Calculated properties

With r2SCAN, we obtain for AgCuAu2Sn2(010) surface (No. 67) (19.9 Å thin film) a DOS within ~0.2 eV of EF of 0.368 states/eV per atom. Calculations on a thin (101)-oriented layer of Ta5W4Zn (~13 Å slab cut parallel to the {510} planes of the cubic parent structure) with vdW-DF3-opt2 yield a DOS within ~0.2 eV of EF of 0.688 states/eV per atom.